DFT-r2SCAN gives CsRh2P2 (I4/mmm) a formation energy of -0.87 eV per atom.
DFT-r2SCAN gives CoLaCaN2 (210) (Pnma, No. 62) a surface energy of 0.77 J/m².